{"compound": "InGaZnO4", "space_group": "P2/m", "system": "lithium at the zinc position paired with an oxygen-site vacancy, ordered cations, at the O site with nearest neighbours 3 In + 1 Zn (d_avg = 2.12 Å), spin moment 1 μB in the 0 charge state and 0 μB in the -1 charge state", "method": "DD-r2SCAN", "remark": "one charge is never the lowest (negative U)", "configuration-coordinate difference ΔQ between the q = 0 and q = -1 equilibrium geometries [amu^½ Å]": 3.67, "maximum atomic displacement between charge states 0 and -1 [Å]": 0.19}
{"compound": "CN/W(110)", "method": "rev-vdW-DF2", "shortest C-W distance (adsorbate C, surface W) [Å]": 2.05, "shortest N-W distance (adsorbate N, surface W) [Å]": 2.07, "intra-adsorbate C–N bond length [Å]": 1.32}